Computed values

Formula; Symmetry; Case; Theory; Result
rubidium bismuth fluoride (RbBiF₆); No. 148; neutral interstitial oxygen, 24 atoms/cell; GGA-PBEsol; calculated energy gap between occupied and unoccupied states 1.560 eV
cubic InN; -; -; LDA+U; calculated energy gap between occupied and unoccupied states 0.000 eV
Al₄CO₄; No. 36; phosphorus at the aluminum position (site 1 of 3), dopant: P, 6.25%; GGA-PBEsol; calculated energy gap between occupied and unoccupied states 1.569 eV
Bi₂OS₂; No. 129; phosphorus at the sulfur position (1-fold site), dopant: P, 5%; DD-RSH-CAM; "calculated energy gap between occupied and unoccupied states 0.758 eV; cell spin magnetic moment 1 μB; largest atomic spin magnetic moment 0.333 μB"